Crystal; Symmetry; System; experiment; Theory; Remark; Result
La4B2N5; C2/m; uniaxially strained by +1.6% along [100]; -; DFT-PBEsol; -; "lattice constant a 12.74 Å; lattice constant b 3.623 Å; lattice constant c 9.142 Å; density 6.656 g/cm³; mean distance to the nearest neighbour 1.952 Å; shortest distance from La to its first shell of neighbours 2.444 Å"
InGaAs2; P3m1; -; -; DFT-PBEsol; -; formation energy -0.22 eV/atom
indium bismuthide (InBi); P4/nmm; -; a = 5, c = 4.77 Å (PH4I type (B10)); DFT-PBE; -; "lattice constant a 4.961 Å; lattice constant c 5.087 Å; density 8.589 g/cm³; mean distance to the nearest neighbour 3.158 Å; shortest distance from Bi to another atom 3.158 Å"
Ta3VO10; P-4; -; -; DFT-PBE; doubtful; hole mass (harmonic mean over directions) 1.717 m_e
clausthalite (lead(II) selenide); -; ε_biax = -0.8% in the (001) plane; unstrained PbSe (Fm-3m): electron mass 0.3 m_e (average weighted mass); DFT-PBE; -; mean electron effective mass 0.13 m_e
In2CeAs2; P-3m1; using the Li2CeAs2 cell parameters; -; DFT-PBEsol; -; density of states within about 0.2 eV of the Fermi level 1.020 states/eV per atom
aluminium tantalate (AlTaO4); C2/m; -; -; DFT-PBE; -; "shortest distance from Ta to its first shell of neighbours 1.822 Å; longest distance from Ta to its first shell of neighbours 2.293 Å"
Ir2Si; P63/mmc; at 10 GPa; -; MACE-MPA-0 (machine-learned potential); -; volume 13.4 Å³/atom